DFT results

Task: estimate the rev-vdW-DF2//r2SCAN+rVV10 result for the reaction CoCp2 → C10H9Co* + H* (by C-H scission; CoCp2 = bis(cyclopentadienyl)cobalt) on bare Mo(110) (1.12 nm² cell) (remark: r2SCAN+rVV10 missed its lab check on barriers; crowded by its periodic images).
Answer: transition-state energy referenced to the reactants at infinite separation -3.82 eV

Q: What does optB88-vdW//r2SCAN+rVV10 give for the reaction Mo(C6H6)* + H2 → MoH(C6H6·H)* on amorphous WO3 with 4.1 OH per nm² (a model of tungsten's native oxide), carrying the product of Mo(C6H6)2 → Mo(C6H6)* + C6H6 (1.46 nm² cell) (remark: not checked against measurements; a higher saddle may lie on the way; a lower path may exist; one patch of a glass that a learned potential made; the precursor's own reaction is doubtful; the reference surface relaxed to a lower form; the saddle may be that of another motion; the surface rearranged as it relaxed)?
A: The transition-state energy referenced to the reactants at infinite separation is 0.98 eV.